| compound | system | theory | remark | E_vac − EF [eV] |
|---|---|---|---|---|
| TiSe2 | sheet | revPBE | - | 5.26 |
| CuSnO2 | sheet, uniaxially strained by +2% along a shortest lattice vector | PBE+D3(BJ)+U | - | 5.31 |
| VS2 | sheet, in-plane uniaxial ε = +1.5%, ⊥ shortest lattice translation | revPBE | - | 5.49 |
| MoReS4 | sheet, under an in-plane biaxial strain of +1.6% | DFT-r2SCAN | - | 4.45 |
| VTe2 | sheet | DFT-r2SCAN | doubtful | 4.62 |
| TaSe2 | sheet, under an in-plane biaxial strain of -2% | DFT-r2SCAN | - | 5.48 |
| WTiSe4 | sheet | DFT (LDA) | - | 5.71 |
| GeSb2S4 | sheet, under an in-plane biaxial strain of +1% | vdW-DF-cx | doubtful | 6.03 |
| TiVP2S6 | sheet, under an in-plane biaxial strain of -0.8% | DFT (LDA) | - | 4.46 |
| GeSb2Se4 | sheet, under an in-plane biaxial strain of +1.6% | vdW-DF-cx | doubtful | 4.98 |
| TiSSe | sheet | DFT-PBE | - | 5.47 |
| Ge2TeS2Se | sheet | DFT-PBE | doubtful | 5.30 |
| SnZrS2Te2 | sheet | DFT-r2SCAN | doubtful | 5.19 |
| Zr2VWSe8 | sheet, under an in-plane biaxial strain of +3.6% | DFT-PBE | not the ground state | 5.31 |
| MoSTe | sheet, at the lattice parameters of HfSTe | DFT (LDA) | doubtful | 5.34 |
| WS2 | sheet | DFT-HSE06 | doubtful: this k-mesh is coarse for a metal | 4.76 |
| NbWTe4 | sheet | DFT-r2SCAN | - | 5.04 |
| Mn2AsPS6 | sheet | DFT (LDA) | doubtful | 5.39 |
| Hf2Sn2TeS3Se4 | sheet | DFT-PBEsol | - | 5.93 |
| WNbS3Se | sheet, in-plane uniaxial ε = -1.5%, ⊥ shortest lattice translation | DFT-PBE | doubtful | 5.80 |
| NbSe2 | sheet, uniaxially strained by +1% along a shortest lattice vector | WC | - | 5.64 |
| VCl3 | sheet, under an in-plane biaxial strain of +1.5% | DFT-PBEsol | - | 5.72 |
| TaMoSe4 | sheet, +3% uniaxial strain in its plane, at right angles to a shortest lattice vector | DFT-PBE | - | 5.43 |
| NbSeTe | sheet, -1% biaxial strain in its plane | DFT-r2SCAN | - | 5.26 |